rev-vdW-DF2 gives Ru(PF3) adsorbed on Ru/Si-terminated CsCl-type RuSi(110) a shortest bond from adsorbate Ru to surface Si of 2.27 Å, a shortest bond from adsorbate Ru to surface Ru of 2.71 Å, a Ru-P bond length within the adsorbate of 2.22 Å and a F-P bond length within the adsorbate of 1.59 Å.